a single Au atom adsorbed on Ta(110) at a biaxial strain of −3% was studied in r²SCAN+rVV10, where its shortest interatomic distance to Ta at the top of the lowest hopping barrier equals 2.63 angstrom, its perpendicular height at the transition state for the most favourable hop, referenced to the clean surface's highest atom equals 2.15 angstrom, its q_Bader at the saddle point of the easiest hop equals -0.69 e and its size of the adatom's Hirshfeld spin moment at the activated state of the easiest hop equals 0.00 μB.